Simulation summary

We ran HSE on the N–C complex (N_O–C_Al) in α-alumina (charge +1, spin 1/2, about C1 symmetry, nucleus: Al with 5 O at 1.76 to 2.06 Å and 1 N at 2.13 Å, 2.13 Å from the atom with the most spin) (remark: this charge is never the stable one; the isotropic part lacks core polarization) and found that its ²⁷Al isotropic hyperfine coupling constant is -10.6 MHz and its ²⁷Al dipolar hyperfine coupling b (A∥ = a_iso + 2b) is 0.56 MHz.